Computed values

We ran HSE06 hybrid DFT on Mg2ZnCd3O6 (P1) (remark: doubtful: it includes the strain energy of another functional's geometry) and found that its energy relative to the composition-weighted average of MgZn$_2$O$_3$ and MgCd$_2$O$_3$ in their Cc forms is 11.59 meV/atom.